First-principles data

transition state for diffusion of O into the N-terminated ε-TaN(10-11) surface, end states: most stable surface site and most stable subsurface site down to 2.15 Å, moving atom: the most weakly adsorbed of 4 O per cell (4.8 nm⁻²), others remain adsorbed by rev-vdW-DF2 (remark: the saddle leads to a state with a displaced host atom; the saddle leads to a state with another adatom moved) => lower transverse-mode frequency of oxygen in the rigid-lattice approximation 468 1/cm, O vibrational frequency (higher of two transverse modes, frozen lattice) 609 1/cm